Computed values

crystal  space group  method  remark  result
Bi$_2$O$_3$  Pccn  r2SCAN with independent particles and HSE06's gap  -  Abbe number 18.1; spread of the onset of absorption between polarisations 0.49 eV; electronic permittivity by independent particles 4.70; limiting solar efficiency of a film 500 nm thick 0.7 %; absorption coefficient at 589 nm 0.00 per μm
LiSr$_4$CuO$_4$(CO$_3$)$_2$  Amm2  r2SCAN+rVV10  -  density 4.43 g/cm³; energy above competing phases 83 meV/atom; cohesive energy 5.51 eV/atom
Mo4BeC2  Cmcm  DFT (r2SCAN)  -  volume 11.7 Å³/atom
Zn$_2$BeO$_3$  Imm2  hybrid DFT (HSE06)  or more  least vertical distance from the electrons' band to the next, near its edge, in HSE06 3 eV; least vertical distance from the electrons' band to the next, near its edge, in HSE06, up to 5 eV 5.00 eV